Relaxed structures from a DFT study of interstitial Cu at the P core of the Lomer edge dislocation in GaP (F-43m)

They can include metastable forms and reference structures, such as a clean host or a free molecule. Learned potentials proposed many of the starting structures, and made any amorphous part.

The defect in the dipole's cell (CuGa280P280, net moment 1 μB), relaxed in r2SCAN:
561
Lattice="19.1433 -19.3605 -1.9294 19.1434 19.3605 1.9258 0 0 15.4207" pbc="T T T"
Ga 19.21 -17.239 0
P 17.368 -15.861 -0.001
P 21.22 -15.886 -0.001
Ga 19.661 -11.762 -0.001
Ga 23.501 -11.791 -0.002
Ga 15.911 -11.668 -0.001
Ga 12.149 -11.508 -0.001
P 21.597 -10.38 -0.002
P 25.497 -10.449 -0.002
P 10.209 -10.255 -0.001
P 14.078 -10.26 -0.001
P 17.821 -10.332 -0.001
Ga 8.289 -6.411 0
Ga 12.115 -6.412 -0.001
Ga 15.868 -6.308 -0.001
Ga 19.59 -6.218 -0.002
Ga 23.447 -6.206 -0.003
Ga 31.298 -6.156 -0.018
Ga 27.373 -6.13 -0.004
P 10.201 -5.158 0
P 6.451 -5.019 0
P 13.951 -5.022 -0.001
P 17.654 -4.838 -0.002
P 21.466 -4.825 -0.002
P 25.352 -4.771 -0.003
P 33.309 -4.816 -0.026
P 29.342 -4.666 -0.005
Ga 8.995 -1.187 -0.001
Ga 11.416 -1.19 -0.001
Ga 5.33 -0.782 -0.004
Ga 15.088 -0.79 -0.001
Ga 1.506 -0.683 -0.033
Ga 18.945 -0.714 -0.002
Ga 22.831 -0.67 -0.002
Ga 35.811 -0.698 -0.016
Ga 26.782 -0.577 -0.001
Ga 31.909 -0.593 0.004
P 18.809 -18.605 1.949
Ga 17.593 -14.5 1.928
Ga 21.415 -14.524 1.932
P 23.421 -13.184 1.926
P 19.549 -13.129 1.925
P 15.841 -12.993 1.926
Ga 10.206 -8.963 1.927
Ga 14.067 -8.966 1.926
Ga 17.823 -8.993 1.926
Ga 21.599 -8.992 1.926
Ga 25.485 -9.02 1.926
P 8.27 -7.703 1.927
P 12.139 -7.702 1.926
P 15.945 -7.623 1.926
P 19.689 -7.587 1.926
P 23.53 -7.609 1.926
P 27.416 -7.564 1.925
Ga 10.198 -3.879 1.927
Ga 6.563 -3.708 1.927
Ga 13.832 -3.715 1.927
Ga 17.46 -3.481 1.926
Ga 21.281 -3.45 1.925
Ga 33.391 -3.469 1.922
Ga 25.218 -3.372 1.925
Ga 29.34 -3.235 1.924
P 8.441 -2.423 1.927
P 11.957 -2.429 1.927
P 4.902 -2.114 1.928
P 15.491 -2.127 1.926
P 19.281 -2.064 1.926
P 35.47 -2.095 1.923
P 23.14 -2.032 1.925
P 31.522 -1.956 1.924
P 27.145 -1.931 1.925
Cu 37.471 -0.603 1.924
Ga 7.866 1.835 1.927
Ga 12.557 1.831 1.927
Ga 3.905 2.028 1.928
Ga 16.53 2.011 1.926
Ga 20.391 2.058 1.926
Ga 24.178 2.118 1.926
Ga 34.539 2.106 1.924
Ga 27.706 2.574 1.925
Ga 31.008 2.569 1.925
P 10.209 2.984 1.927
P 6.002 3.34 1.927
P 14.426 3.328 1.926
P 18.376 3.438 1.926
P 22.195 3.49 1.926
P 25.762 3.77 1.925
P 32.955 3.763 1.925
P 29.358 4.117 1.925
Ga 8.269 7.416 1.927
Ga 12.144 7.409 1.926
Ga 16.064 7.549 1.926
Ga 19.903 7.585 1.926
Ga 23.651 7.689 1.925
Ga 27.414 7.853 1.925
P 10.206 8.876 1.926
P 14.063 8.895 1.926
P 17.964 8.966 1.926
P 21.738 9.022 1.925
P 25.481 9.099 1.926
Ga 16.086 13.13 1.918
Ga 19.954 13.13 1.924
Ga 23.678 13.055 1.926
P 18.068 14.512 1.91
P 21.884 14.523 1.923
Ga 31.911 -0.593 3.844
P 30.473 1.286 3.849
Ga 19.215 -17.255 3.896
P 17.382 -15.857 3.857
P 21.217 -15.879 3.865
Ga 19.659 -11.764 3.855
Ga 23.499 -11.793 3.856
Ga 15.91 -11.668 3.854
Ga 12.148 -11.508 3.853
P 25.496 -10.45 3.854
P 21.595 -10.381 3.854
P 10.208 -10.255 3.854
P 14.077 -10.259 3.854
P 17.82 -10.332 3.854
Ga 8.289 -6.412 3.854
Ga 12.115 -6.412 3.854
Ga 15.868 -6.307 3.854
Ga 19.589 -6.218 3.853
Ga 23.448 -6.205 3.853
Ga 31.299 -6.155 3.865
Ga 27.374 -6.129 3.853
P 10.201 -5.158 3.854
P 6.452 -5.019 3.854
P 13.951 -5.022 3.854
P 17.654 -4.838 3.853
P 21.466 -4.825 3.853
P 25.352 -4.77 3.853
P 33.31 -4.814 3.872
P 29.342 -4.665 3.854
Ga 8.995 -1.187 3.855
Ga 11.416 -1.19 3.855
Ga 5.33 -0.782 3.86
Ga 15.088 -0.79 3.854
Ga 1.506 -0.682 3.888
Ga 18.945 -0.714 3.854
Ga 22.831 -0.67 3.853
Ga 35.814 -0.697 3.862
Ga 26.782 -0.577 3.852
P 7.429 0.521 3.856
P 12.987 0.514 3.854
P 3.539 0.691 3.863
P 16.894 0.665 3.853
P 20.77 0.712 3.853
P 24.658 0.784 3.853
P 34.031 0.784 3.851
P 28.234 1.291 3.851
Ga 10.209 4.45 3.855
Ga 6.159 4.723 3.857
Ga 14.264 4.71 3.854
Ga 18.163 4.804 3.854
Ga 21.978 4.85 3.853
Ga 25.663 5.092 3.853
Ga 33.05 5.089 3.852
Ga 29.356 5.364 3.853
P 8.252 5.972 3.855
P 12.168 5.965 3.854
P 16.153 6.154 3.854
P 20.017 6.218 3.853
P 23.724 6.364 3.853
P 27.422 6.57 3.853
P 31.29 6.569 3.852
Ga 10.202 10.319 3.854
Ga 14.065 10.325 3.854
Ga 17.955 10.355 3.854
Ga 21.732 10.362 3.853
Ga 25.487 10.394 3.853
P 16.019 11.737 3.854
P 23.606 11.737 3.853
P 12.131 11.784 3.854
P 19.862 11.765 3.853
Ga 18.217 15.847 3.853
Ga 22.09 15.869 3.854
P 20.254 17.318 3.853
P 18.787 -18.642 5.786
Ga 17.594 -14.498 5.784
Ga 21.416 -14.525 5.793
P 23.421 -13.182 5.788
P 19.551 -13.127 5.786
P 15.841 -12.992 5.782
Ga 10.206 -8.963 5.781
Ga 14.066 -8.965 5.781
Ga 17.822 -8.992 5.781
Ga 21.599 -8.991 5.781
Ga 25.486 -9.019 5.781
P 8.27 -7.703 5.782
P 12.139 -7.702 5.781
P 15.945 -7.622 5.781
P 19.688 -7.586 5.781
P 23.531 -7.608 5.78
P 27.417 -7.565 5.78
Ga 10.204 -3.88 5.782
Ga 6.574 -3.712 5.783
Ga 13.835 -3.715 5.782
Ga 17.463 -3.481 5.781
Ga 21.284 -3.451 5.781
Ga 25.223 -3.372 5.78
Ga 33.462 -3.389 5.779
Ga 29.347 -3.231 5.779
P 8.449 -2.425 5.782
P 11.96 -2.428 5.782
P 4.915 -2.124 5.783
P 15.494 -2.127 5.781
P 19.283 -2.064 5.781
P 23.144 -2.032 5.781
P 35.551 -2.045 5.788
P 27.153 -1.929 5.78
P 31.546 -1.933 5.781
Ga 7.864 1.837 5.785
Ga 12.556 1.831 5.782
Ga 3.901 2.034 5.794
Ga 16.53 2.011 5.781
Ga 20.391 2.058 5.781
Ga 24.179 2.118 5.781
Ga 34.552 2.114 5.779
Ga 27.708 2.573 5.78
Ga 31.014 2.566 5.778
P 10.209 2.985 5.783
P 6.001 3.342 5.786
P 14.426 3.328 5.782
P 18.376 3.438 5.781
P 22.196 3.49 5.781
P 25.763 3.769 5.78
P 32.959 3.763 5.778
P 29.363 4.115 5.779
Ga 8.269 7.416 5.783
Ga 12.144 7.409 5.782
Ga 16.064 7.549 5.782
Ga 19.903 7.585 5.781
Ga 23.651 7.689 5.78
Ga 27.413 7.854 5.78
P 10.206 8.876 5.783
P 14.064 8.895 5.782
P 17.964 8.966 5.782
P 21.738 9.022 5.781
P 25.481 9.1 5.78
Ga 16.086 13.13 5.789
Ga 19.955 13.13 5.783
Ga 23.679 13.055 5.78
P 18.069 14.512 5.796
P 21.884 14.523 5.785
Ga 19.172 -17.293 7.709
P 17.369 -15.861 7.709
P 21.189 -15.907 7.709
Ga 19.662 -11.758 7.709
Ga 23.505 -11.785 7.709
Ga 15.91 -11.666 7.709
Ga 12.149 -11.508 7.709
P 21.598 -10.377 7.709
P 25.501 -10.445 7.709
P 10.209 -10.255 7.709
P 14.078 -10.259 7.709
P 17.821 -10.33 7.709
Ga 8.293 -6.413 7.71
Ga 12.117 -6.413 7.709
Ga 15.87 -6.308 7.709
Ga 19.591 -6.218 7.709
Ga 23.45 -6.205 7.708
Ga 27.379 -6.128 7.707
Ga 31.318 -6.137 7.707
P 10.204 -5.159 7.71
P 6.457 -5.021 7.71
P 13.953 -5.022 7.709
P 17.655 -4.838 7.709
P 21.468 -4.825 7.708
P 25.356 -4.77 7.708
P 33.341 -4.782 7.708
P 29.35 -4.662 7.707
Ga 8.994 -1.187 7.71
Ga 11.416 -1.189 7.71
Ga 5.322 -0.785 7.711
Ga 15.088 -0.79 7.709
Ga 1.468 -0.707 7.714
Ga 18.946 -0.714 7.709
Ga 22.832 -0.67 7.708
Ga 35.871 -0.666 7.712
Ga 26.785 -0.576 7.708
Ga 31.923 -0.579 7.708
P 7.424 0.518 7.71
P 12.987 0.514 7.709
P 3.518 0.674 7.71
P 16.895 0.665 7.708
P 20.771 0.712 7.708
P 24.659 0.784 7.708
P 34.047 0.786 7.705
P 28.236 1.292 7.708
P 30.476 1.291 7.708
Ga 10.208 4.45 7.711
Ga 6.158 4.724 7.714
Ga 14.265 4.71 7.709
Ga 18.164 4.804 7.709
Ga 21.978 4.851 7.708
Ga 25.663 5.091 7.708
Ga 33.05 5.09 7.705
Ga 29.356 5.364 7.706
P 8.252 5.973 7.712
P 12.168 5.965 7.71
P 16.153 6.154 7.709
P 20.017 6.218 7.709
P 23.725 6.364 7.708
P 27.422 6.57 7.707
P 31.289 6.57 7.706
Ga 10.2 10.314 7.715
Ga 14.066 10.321 7.713
Ga 17.957 10.354 7.711
Ga 21.734 10.361 7.709
Ga 25.488 10.394 7.707
P 16.02 11.732 7.715
P 23.607 11.737 7.707
P 12.128 11.774 7.719
P 19.864 11.764 7.711
Ga 18.27 15.905 7.71
Ga 22.089 15.883 7.712
P 20.269 17.301 7.713
P 18.787 -18.643 9.632
Ga 17.593 -14.498 9.635
Ga 21.415 -14.526 9.626
P 23.42 -13.183 9.63
P 19.55 -13.128 9.633
P 15.84 -12.991 9.636
Ga 10.208 -8.964 9.637
Ga 14.067 -8.966 9.637
Ga 17.823 -8.992 9.637
Ga 21.6 -8.99 9.636
Ga 25.488 -9.018 9.636
P 8.272 -7.704 9.637
P 12.14 -7.703 9.637
P 15.946 -7.622 9.637
P 19.689 -7.586 9.637
P 23.532 -7.608 9.636
P 27.42 -7.562 9.636
Ga 10.205 -3.88 9.637
Ga 6.574 -3.712 9.637
Ga 13.835 -3.715 9.637
Ga 17.463 -3.481 9.636
Ga 21.285 -3.45 9.636
Ga 25.225 -3.372 9.635
Ga 33.476 -3.382 9.634
Ga 29.353 -3.23 9.635
P 8.449 -2.426 9.637
P 11.961 -2.428 9.637
P 4.915 -2.124 9.638
P 15.494 -2.127 9.636
P 19.284 -2.064 9.636
P 23.145 -2.032 9.636
P 35.553 -2.037 9.634
P 27.155 -1.929 9.635
P 31.55 -1.934 9.635
Ga 7.858 1.834 9.637
Ga 12.555 1.831 9.637
Ga 3.886 2.021 9.638
Ga 16.53 2.011 9.636
Ga 20.391 2.057 9.636
Ga 24.178 2.118 9.636
Ga 34.532 2.119 9.635
Ga 27.705 2.573 9.635
Ga 31.005 2.573 9.635
P 10.207 2.983 9.637
P 5.991 3.335 9.637
P 14.426 3.327 9.636
P 18.376 3.437 9.636
P 22.196 3.49 9.636
P 25.762 3.769 9.635
P 32.948 3.771 9.635
P 29.355 4.12 9.635
Ga 8.27 7.416 9.639
Ga 12.145 7.408 9.639
Ga 16.066 7.548 9.638
Ga 19.904 7.585 9.637
Ga 23.652 7.689 9.636
Ga 27.415 7.852 9.635
P 10.206 8.874 9.641
P 14.065 8.893 9.64
P 17.966 8.965 9.638
P 21.739 9.022 9.636
P 25.482 9.099 9.635
Ga 16.105 13.145 9.635
Ga 19.964 13.137 9.636
Ga 23.685 13.052 9.636
P 18.086 14.53 9.637
P 21.898 14.521 9.636
Ga 19.212 -17.256 11.521
P 17.38 -15.856 11.562
P 21.216 -15.881 11.554
Ga 19.659 -11.764 11.562
Ga 23.499 -11.793 11.561
Ga 15.91 -11.667 11.565
Ga 12.148 -11.507 11.565
P 25.496 -10.451 11.562
P 21.595 -10.381 11.563
P 10.208 -10.254 11.566
P 14.078 -10.259 11.565
P 17.821 -10.332 11.564
Ga 8.293 -6.413 11.565
Ga 12.117 -6.412 11.565
Ga 15.87 -6.307 11.565
Ga 19.591 -6.218 11.564
Ga 23.45 -6.204 11.563
Ga 27.378 -6.127 11.564
Ga 31.317 -6.138 11.562
P 10.204 -5.159 11.565
P 6.457 -5.021 11.565
P 13.953 -5.022 11.565
P 17.655 -4.838 11.564
P 21.468 -4.825 11.564
P 25.356 -4.769 11.563
P 33.341 -4.782 11.56
P 29.35 -4.662 11.563
Ga 8.994 -1.187 11.564
Ga 11.416 -1.189 11.565
Ga 5.322 -0.785 11.565
Ga 15.088 -0.79 11.564
Ga 1.469 -0.707 11.562
Ga 18.946 -0.714 11.564
Ga 22.832 -0.67 11.563
Ga 35.871 -0.667 11.557
Ga 26.785 -0.576 11.563
Ga 31.923 -0.58 11.561
P 7.424 0.518 11.565
P 12.987 0.515 11.564
P 3.518 0.674 11.566
P 16.895 0.665 11.564
P 20.771 0.712 11.564
P 24.659 0.784 11.564
P 34.047 0.786 11.564
P 28.236 1.292 11.563
P 30.476 1.291 11.562
Ga 10.208 4.448 11.564
Ga 6.156 4.722 11.561
Ga 14.265 4.709 11.564
Ga 18.164 4.803 11.564
Ga 21.979 4.85 11.564
Ga 25.663 5.091 11.563
Ga 33.049 5.091 11.565
Ga 29.356 5.365 11.565
P 8.25 5.969 11.563
P 12.168 5.962 11.564
P 16.154 6.152 11.564
P 20.018 6.217 11.564
P 23.725 6.364 11.563
P 27.422 6.571 11.564
P 31.289 6.57 11.564
Ga 10.206 10.322 11.564
Ga 14.073 10.328 11.564
Ga 17.96 10.357 11.564
Ga 21.735 10.362 11.563
Ga 25.49 10.392 11.563
P 16.027 11.742 11.564
P 23.61 11.736 11.563
P 12.139 11.789 11.564
P 19.867 11.767 11.564
Ga 18.27 15.907 11.564
Ga 22.089 15.881 11.564
P 20.269 17.298 11.564
P 18.808 -18.607 13.47
Ga 17.594 -14.5 13.491
Ga 21.415 -14.524 13.486
P 23.42 -13.185 13.491
P 19.549 -13.129 13.493
P 15.841 -12.993 13.492
Ga 10.206 -8.963 13.493
Ga 14.067 -8.966 13.492
Ga 17.823 -8.993 13.492
Ga 21.598 -8.992 13.49
Ga 25.485 -9.021 13.49
P 8.27 -7.703 13.493
P 12.139 -7.702 13.493
P 15.945 -7.623 13.492
P 19.689 -7.587 13.491
P 23.53 -7.609 13.49
P 27.416 -7.566 13.489
Ga 10.204 -3.88 13.492
Ga 6.574 -3.712 13.492
Ga 13.835 -3.715 13.492
Ga 17.463 -3.481 13.491
Ga 21.284 -3.45 13.491
Ga 25.223 -3.372 13.491
Ga 33.461 -3.39 13.489
Ga 29.347 -3.231 13.491
P 8.448 -2.425 13.492
P 11.96 -2.428 13.492
P 4.915 -2.124 13.493
P 15.494 -2.127 13.492
P 19.283 -2.064 13.492
P 23.144 -2.032 13.491
P 35.55 -2.046 13.479
P 27.152 -1.929 13.491
P 31.545 -1.933 13.489
Ga 7.864 1.836 13.491
Ga 12.556 1.831 13.492
Ga 3.901 2.033 13.483
Ga 16.53 2.011 13.492
Ga 20.392 2.058 13.491
Ga 24.179 2.118 13.491
Ga 34.55 2.114 13.49
Ga 27.707 2.573 13.491
Ga 31.013 2.566 13.492
P 10.208 2.983 13.492
P 6 3.341 13.489
P 14.426 3.327 13.492
P 18.376 3.438 13.492
P 22.196 3.49 13.492
P 25.763 3.77 13.491
P 32.958 3.764 13.491
P 29.362 4.115 13.491
Ga 8.268 7.413 13.489
Ga 12.144 7.408 13.49
Ga 16.066 7.548 13.49
Ga 19.904 7.585 13.491
Ga 23.652 7.689 13.491
Ga 27.414 7.854 13.491
P 10.204 8.873 13.487
P 14.065 8.893 13.488
P 17.965 8.965 13.49
P 21.739 9.022 13.491
P 25.481 9.1 13.492
Ga 16.105 13.145 13.492
Ga 19.964 13.137 13.491
Ga 23.685 13.052 13.491
P 18.086 14.53 13.491
P 21.898 14.521 13.491
P 7.429 0.521 15.419
P 12.987 0.514 15.42
P 3.54 0.691 15.415
P 16.894 0.665 15.419
P 20.771 0.712 15.419
P 24.658 0.784 15.419
P 34.029 0.784 15.418
P 28.234 1.292 15.419
P 30.473 1.287 15.421
Ga 10.208 4.45 15.419
Ga 6.158 4.722 15.419
Ga 14.265 4.71 15.419
Ga 18.164 4.804 15.419
Ga 21.978 4.851 15.419
Ga 25.663 5.092 15.418
Ga 33.05 5.089 15.418
Ga 29.356 5.364 15.418
P 8.251 5.972 15.419
P 12.168 5.965 15.419
P 16.153 6.154 15.419
P 20.017 6.218 15.419
P 23.724 6.364 15.418
P 27.422 6.57 15.418
P 31.29 6.569 15.418
Ga 10.199 10.313 15.413
Ga 14.066 10.32 15.415
Ga 17.957 10.353 15.417
Ga 21.733 10.361 15.418
Ga 25.488 10.394 15.42
P 16.019 11.731 15.413
P 23.607 11.738 15.42
P 12.127 11.773 15.409
P 19.864 11.764 15.416
Ga 18.27 15.904 15.417
Ga 22.09 15.882 15.416
P 20.269 17.3 15.415
